First-principles data

- gaseous ReI3: PBE0-D3(BJ) d_Re-I (central atom-ligand bond) 2.571 angstrom, intrinsic atomic orbital partial charge on the central rhenium 0.75 e, atoms-in-molecules (AIM) charge of the central Re atom 0.92 e